| crystal | method | formation energy [eV/atom] |
|---|---|---|
| chalcopyrite CaGeN2 | r²SCANh | -0.8 |
| fluorite-type AuGa2 | r²SCAN | -0.2 |